Q: What does DFT-r2SCAN give for Nb2MoO8 in Cm?
A: The calculated band gap is 2.23 eV.

Q: What does DFT-r2SCAN give for cubic Ba2GaNbO6 in Fm-3m, cubic?
A: The energy of formation is -2.94 eV per atom.

Q: What does r2SCANh give for Ni2Pd5O12 in P2/m?
A: The calculated least direct gap is 1.54 eV, the density is 6.32 g/cm³ and the energy above competing phases is 83 meV/atom.

Q: What does DFT-HSE06 give for Sr9In2As6Te3 in Pmmn?
A: The calculated band gap is 0.98 eV.

Task: estimate the band alignment (HSE06, as a correction to r2SCAN+rVV10) result for the (101) surface of LiCuAl2Se4 in P2221 (remark: from the mean of two faces 0.9 eV apart; about 0.4 eV less on a face of like energy).
Answer: margin for making hydrogen at pH 7 by HSE06 1.08 eV

Task: estimate the DFT-r2SCAN result for tetragonal AgSn2Te3 in P4/mmm, tetragonal.
Answer: net moment 0.00 μB per atom

Q: What does DFT-HSE06 give for monoclinic MgAl2SnN4 in Pc, monoclinic?
A: The calculated band gap is 3.49 eV.

Task: estimate the DD-RSH-CAM with spin-orbit coupling result for tetragonal ZnGeP2 (zinc germanium diphosphide) in P-4m2, tetragonal.
Answer: calculated excess of the least direct gap over the band gap by DD-RSH-CAM 0.18 eV

Task: estimate the DFT-r2SCAN result for rhombohedral WB6O12 in R-3, rhombohedral.
Answer: shear modulus 24 GPa and Young's modulus 48 GPa

Q: What does DFT-r2SCAN give for tetragonal TiCo7Ga16 in I4/mmm, tetragonal?
A: The net moment is 0.14 μB per atom.

Task: estimate the r2SCAN+U result for cubic SrCu3O4 in Pm-3n, cubic.
Answer: calculated least direct gap 1.13 eV

Q: What does DFT-r2SCAN give for a neutral Be monovacancy in orthorhombic SrIr2BeB in Fdd2, orthorhombic (Be-rich)?
A: The defect formation energy is 2.30 eV.

Q: What does DFT-r2SCAN give for tetragonal NbNi8 in I4/mmm, tetragonal?
A: The shear modulus is 92 GPa and the Young's modulus is 242 GPa.

Q: What does DFT-r2SCAN give for cubic Sc16Cu15 in Fm-3m, cubic (spin-paired calculation)?
A: The volume is 17.4 Å³ per atom.

Task: estimate the DFT-r2SCAN result for a neutral Co monovacancy in rhombohedral Co5Al3Ge2 in R-3m, rhombohedral (Co-rich).
Answer: defect formation energy 0.59 eV

Task: estimate the DFT-HSE06 result for orthorhombic NaSiNS in Pca21, orthorhombic.
Answer: calculated band gap 4.79 eV

Q: What does DFT-HSE06 give for Zn5Al18O32 in R3m?
A: The calculated least direct gap is 5.99 eV, the density is 4.22 g/cm³ and the energy above competing phases is 46 meV/atom.

Q: What does DFT-r2SCAN give for OsSi in Pm-3m?
A: The shear modulus is 147 GPa and the Young's modulus is 383 GPa.

Q: What does r2SCAN+rVV10 give for rhombohedral Ca5Cd2O7 in R-3m, rhombohedral?
A: The density is 4.76 g/cm³, the energy above competing phases is 4 meV/atom and the cohesive energy is 5.13 eV/atom.

Q: What does DFT-r2SCAN give for the (210) surface plane of tetragonal Ta2Os5GeB2 in P4/mbm, tetragonal?
A: The surface energy is 3.04 J/m².

Q: What does DFT-r2SCAN give for cubic Ni7Pt in Fm-3m, cubic?
A: The largest atomic moment is 0.92 μB, the magnetisation is 0.72 T, the size of the spin polarisation at Fermi level is 73 % and the lead of parallel spins over the best other order is 65 meV per magnetic atom.

Q: What does DFT-r2SCAN give for cubic KBaRhMoO6 in F-43m, cubic?
A: The calculated band gap is 0.82 eV.

As measured, YNbO4 (β-fergusonite, C2/c) has a density of 5.57 g/cm³ (calculated from cell).
Q: What does DFT-r2SCAN give for YNbO4 in P2/c?
A: The density is 5.57 g/cm³, the energy above competing phases is -109 meV/atom and the cohesive energy is 7.11 eV/atom.

Task: estimate the DFT-r2SCAN result for yttrium aluminum garnet (Y3Al5O12) (remark: with most of the surface rearranged).
Answer: mean surface energy of the equilibrium shape 1.72 J/m², flatness of the equilibrium shape 1, elongation of the equilibrium shape 1, sphericity of the equilibrium shape 0.95 and formation energy of a 5 nm particle -3.430 eV per atom

When Sr (Fm-3m) is measured, the work function is 2.74 eV (approximate, photoelectric threshold).
Task: estimate the r2SCAN+rVV10 result for the (110) surface plane of α-strontium.
Answer: work function 2.68 eV

Experiment gives NiMnO3 (R-3) an ordered moment of 2.2 μB (for Mn, neutron diffraction). Experiment gives NiMnO3 (ilmenite, R-3) a saturation magnetisation of 0.126 T (298 K).
Task: estimate the DFT-HSE06 result for rhombohedral NiMnO3 in R3c, rhombohedral.
Answer: largest atomic moment 2.59 μB, magnetisation 0.25 T and lead of parallel spins over the best other order -42 meV per magnetic atom

Task: estimate the DFT-r2SCAN result for the (11-1) surface plane of monoclinic PrCoSn2 in P21/m, monoclinic.
Answer: work function 4.05 eV

Task: estimate the DFT-r2SCAN result for rhombohedral Cu4GeSe4 in R3m, rhombohedral.
Answer: volume 20.0 Å³ per atom

Task: estimate the r2SCAN+U result for a neutral O monovacancy in trigonal K2Ni2Ti2O7 in P-31m, trigonal.
Answer: change of the net moment by a vacancy 0.00 μB

Q: What does r2SCAN+rVV10, against HSE06's band edges give for a H interstitial in rhombohedral CaSnSeS in R3m, rhombohedral?
A: The defect's donor level, below the conduction-band bottom is 1.15 eV, the defect's acceptor level, above the valence-band top is 0.46 eV, the defect's deepest level, from the nearer band edge is 0.46 eV and the formation energy of interstitial H⁺ at the valence-band top is 1.27 eV.

Q: What does r2SCAN+rVV10 give for orthorhombic Be2ZrTiTe2 in Amm2, orthorhombic?
A: The density is 5.84 g/cm³, the energy above competing phases is 68 meV/atom, the cohesive energy is 4.57 eV/atom and the states at Fermi level is 0.27 per eV per atom.

Q: What does DFT-r2SCAN give for the (0001) surface plane of trigonal V3AuC2 in P-3m1, trigonal?
A: The work function is 4.99 eV.